AgNaIn2Te4 (space group Pmm2, #25) | HSE06 | computed electronic band gap: 0.98 eV
AgNi2IO6 (space group R3, #146) | PBEsol+DMFT (remark: not the ground state) | computed electronic band gap: 0.00 eV
AlNbO4 (space group P2_12_12, #18), (100)-plane biaxial strain: +0.5% | vdW-DF-cx | computed electronic band gap: 2.12 eV
KScNb2O6 (space group I-42m, #121) | LDA | computed electronic band gap: 0.00 eV
Zr3Sc3Rh4In6 (space group Amm2, #38), under an applied pressure of 4 GPa | WC | computed electronic band gap: 0.00 eV
V6WNb (space group P4/mmm, #123) | LDA | computed electronic band gap: 0.00 eV
ordered CrSb0.25P1.75 (space group P1, #1), under an applied pressure of 20 GPa | HSE06 | computed electronic band gap: 0.00 eV
Ag3Ga (space group Pm-3m, #221) | WC | computed electronic band gap: 0.00 eV
Ir7Cd (space group Fm-3m, #225), lattice fixed to that of Ir7Ga | WC | computed electronic band gap: 0.00 eV
Ca2MgO3 (space group P-3m1, #164) | HSE06 | computed electronic band gap: 5.73 eV
ZrMo2Si3C6 (space group P3m1, #156) | HSE06 | computed electronic band gap: 0.00 eV
CuAl2-type Ta2Ni | rVV10 | computed electronic band gap: 0.00 eV; vs experimental value: band gap = 0 eV (C16, a metal, no gap)
ZrNbSi2P2 (space group P4mm) | M06-SX | computed electronic band gap: 0.00 eV
MgSc3O (space group Cmmm, #65) | optB88-vdW | computed electronic band gap: 0.00 eV
Ag4Zn5Al (space group P4/mmm) | LAK | computed electronic band gap: 0.00 eV
Ga4AlInN6 (space group R3, #146) | r2SCAN+rVV10 | computed electronic band gap: 2.16 eV